{"formula": "V3Mn3Sn2", "sg": "Pm", "xc": "SCAN", "remark": "doubtful: it includes the strain energy of another functional's geometry", "formation energy [eV/atom]": -0.09}
{"formula": "Cu1 In4 Pd1", "sg": "#97", "xc": "DFT (PBE)", "remark": "doubtful: it includes the strain energy of another functional's geometry", "formation energy [eV/atom]": -0.19}